Formula & Case & Method & Remark & Result \\
\hline
reaction Ir(EtCp)(CO)2* → Ir(cyclo[C(CHCH3)CHCHCHCH])(CO)2* + H* on Ir(111) precovered with 5.6 CO per nm² & in-plane cell area 1.61 nm² & RPBE//rev-vdW-DF2 & it binds differently on the clean surface & ETS(covered) − ETS(clean), both relative to the gas phase 2.23 eV \\
Si(100)-(2×1), with one F on each dimer atom & Al atom (bonded to 2 C and Cl, and to F of the surface) of intact adsorbed AlMe2Cl, coverage 0.85 per nm² & HSE06 ΔSCF on r²SCAN+rVV10 geometries & not checked against measurements; at best metastable, as a reacted form is lower & chemical shift of the aluminum 2p3/2 binding energy relative to aluminum bound to 2 C and Cl in vapour-phase dimethylaluminium chloride -0.92 eV \\